We ran r2SCAN+rVV10 on 12R-PbI2 and found that its principal component of the electric field gradient at the lead site is 1.43 ×10²¹ V/m² and its ηQ(Pb) is 0.00.
We ran r²SCAN on CoNi2Rh [Pmm2] and found that its net magnetization is 1.1 Bohr magnetons per atom.
When MgGa7 [Fm-3m] is calculated with r²SCAN, the bulk elastic modulus is 57 GPa.
We ran r2SCAN shifted to the HSE06 gap on Ca1 Mo1 N2 O1 [P1, triclinic] and found that its index of refraction at 589 nm for light polarized 55° from the c-axis is 3.09, its refractive index at 589 nm in a direction 35° from the b axis is 3.26 and its principal refractive index at 589 nm (43° from a) is 3.57.
When Fe2 Ir1 Ni9 [P4/mmm, tetragonal] is calculated with r²SCAN, the Bader partial charge averaged over Fe sites is 0.52 e, the Bader partial charge averaged over Ni sites is -0.05 e and the Bader partial charge averaged over Ir sites is -0.54 e.
We ran r2SCAN+rVV10 on Cu1 Hf1 In1 Te3 [Cmcm, orthorhombic] and found that its ΔE_hull is 70 meV per atom, its cohesive energy Ec is 4.06 eV atom⁻¹, its D_calc is 7.61 g cm⁻³ and its formation energy with SOC is -0.557 eV atom⁻¹.
We ran r²SCAN on D019 Ni3In and found that its principal component of the electric field gradient at the nickel site is -1.80 ×10²¹ V/m², its ηQ(Ni) is 0.71, its absolute value of the nuclear quadrupole coupling constant of nickel is 7.04 MHz, its highest Ni NQR frequency is 3.80 MHz, its principal component of the electric field gradient at the indium site is 0.60 ×10²¹ V/m² and its ηQ(In) is 0.53.
When Cs1 F6 Li1 Pb1 [P312, trigonal] is calculated with HSE, the theoretical bandgap is 5.6 eV.
When Na2Sc2Bi2O [I4/mmm] is calculated with r²SCAN, the CIELAB lightness is 63, the a* value is -3, the b* is -8 and the C* (CIELAB color) is 8.
We ran r²SCAN on Co1 Pd4 Pt5 [P4/mmm, tetragonal] and found that its bulk modulus B is 222 GPa.
When Y2RhPd [P4/mmm] is calculated with r²SCAN, the hyperbolic bandwidth is 0.00 eV and the average interband contribution to Im(ε) in the 800–2500 nm range is 25.
We ran r2SCAN+rVV10 on Ge1 Ni5 Te2 [I4/mmm, tetragonal] and found that its net spin moment μS from a spin-orbit calculation is 0.00 μB per formula unit.
When Ga1 Mn1 Nb1 O6 [P42nm, tetragonal] is calculated with r2SCAN+U, the principal component of the electric field gradient at the manganese site is -0.70 ×10²¹ V/m², the ηQ(Mn) is 0.63, the absolute value of the nuclear quadrupole coupling constant of manganese is 5.56 MHz, the highest Mn NQR frequency is 1.56 MHz, the principal component of the electric field gradient at the gallium site is -1.67 ×10²¹ V/m² and the ηQ(Ga) is 0.06.
We ran r²SCAN on Fe1 Ga5 Y1 [P4/mmm, tetragonal] and found that its average iron spin moment with its induced spin polarisation included is 1.64 μ_B.
We ran r2SCAN+rVV10 on Ba3InCmS6 [R-3c, rhombohedral] and found that its volume per atom is 27 Å3/atom.
When Tl2Cu2SnS4 [Ibam] is calculated with r²SCAN, the G is 12.6 GPa, the Young's modulus of elasticity is 34.0 GPa, the Poisson's ratio is 0.35, the D_calc is 6.28 g cm⁻³, the bulk modulus B is 37.7 GPa and the universal elastic anisotropy (AU) is 2.1.
We ran r2SCAN+rVV10 on Br6 Ge2 Sr1 [P21/c, monoclinic] and found that its ⟨V_Bader⟩(Sr) is 19.7 Å^3, its ⟨V_Bader⟩(Ge) is 19.7 Å^3 and its ⟨V_Bader⟩(Br) is 39.5 Å^3.
We ran r²SCAN on Al3 Pt1 Sc3 Si2 [P-62m, hexagonal] and found that its principal component of the electric field gradient at the scandium site is 0.65 ×10²¹ V/m², its ηQ(Sc) is 0.01, its absolute value of the nuclear quadrupole coupling constant of scandium is 3.43 MHz, its highest Sc NQR frequency is 0.735 MHz, its principal component of the electric field gradient at the aluminum site is -1.50 ×10²¹ V/m² and its ηQ(Al) is 0.59.
When Co1 Gd1 O4 Sr1 [I4mm, tetragonal] is calculated with r2SCAN+U shifted to the HSE06 gap, the threshold energy for direct absorption of 1 per micrometer is 3.39 eV, the theoretical onset energy in excess of the band gap Eg is 0.25 eV, the threshold energy for direct absorption of 10 per micrometer is 3.60 eV, the direct-transition absorption coefficient α(589 nm) is 0.00 per μm and the ideal solar cell efficiency for a 0.5 μm thick absorber with direct absorption only is 1.8 %.
We ran r²SCAN on Ca2ZnAl [Fm-3m] and found that its wavelength of the dip in reflectivity is 640 nm and its reflectivity at the dip is 45 %.
We ran r²SCAN on MgIn5Ga4 [P4/mmm] (remark: elastically unstable) and found that its D_calc is 6.47 g cm⁻³.
We ran r2SCAN+rVV10 on Br2 I1 K7 O2 [I4/mmm, tetragonal] and found that its volume per atom is 30 Å3/atom.
When Bi1 La2 Pd4 Sn3 [P-4m2, tetragonal] is calculated with r²SCAN, the imaginary part of the dielectric constant due to interband transitions at 3 eV is 9.8 and the imaginary part of the dielectric constant due to interband transitions at 5 eV is 8.4.
When Bi2 La1 [Cmmm, orthorhombic] is calculated with r2SCAN+rVV10, the reflectance at 450 nm is 56 %, the reflectance at 550 nm is 57 %, the reflectance at 633 nm is 55 % and the reflectance at 650 nm is 55 %.
We ran r2SCAN+rVV10 on C18H12N2O4 [C2/c, monoclinic] and found that its ΔE_hull is 405 meV per atom, its cohesive energy Ec is 5.23 eV atom⁻¹ and its D_calc is 1.48 g cm⁻³.
We ran r²SCAN on Ba3 O9 Pa1 Ti2 [P-3m1, trigonal] and found that its ωp is 1.54 eV, its rms Fermi velocity ⟨v_F²⟩^(1/2) is 2.34 ×10⁵ m/s, its interconnect figure of merit ρλ is 50.5 ×10⁻¹⁶ Ω m², its plasma frequency along the direction where it is lowest is 0.70 eV, its maximum Drude plasma frequency is 1.82 eV and its product of resistivity and electron mean free path along the most favourable axis is 36.3 ×10⁻¹⁶ Ω m².
When Cu3 Si1 [C2/m, monoclinic] is calculated with r²SCAN, the CIELAB lightness is 84, the a* value is 1, the b* is 0.00 and the C* (CIELAB color) is 1.
When Nb1 Ta2 W1 [P4/mmm, tetragonal] is calculated with r²SCAN, the reflectance at 450 nm is 49 %, the reflectance at 550 nm is 46 %, the reflectance at 633 nm is 50 % and the reflectance at 650 nm is 52 %.
When H2 I1 K3 [P-3m1, trigonal] is calculated with r2SCAN+rVV10, the ΔE_hull is 55 meV per atom, the cohesive energy Ec is 2.20 eV atom⁻¹, the D_calc is 2.33 g cm⁻³ and the formation energy with SOC is -0.711 eV atom⁻¹.
When Br1 O1 Tl1 [Pmmn, orthorhombic] is calculated with HSE, the theoretical lowest direct bandgap is 1.76 eV, the theoretical electronic band gap Eg with SOC included is 1.52 eV and the theoretical direct band gap with SOC is 1.67 eV.
When TaFe4Zn [F-43m] is calculated with r²SCAN, the net magnetization is 1.2 Bohr magnetons per atom.
When B1 C1 Ni1 Y1 [P4/nmm, tetragonal] is calculated with r²SCAN, the elastic modulus c11 is 298 GPa, the elastic modulus c12 is 103 GPa, the elastic modulus c13 is 109 GPa, the elastic modulus c33 is 287 GPa, the elastic modulus c44 is 78.6 GPa and the elastic modulus c66 is 136 GPa.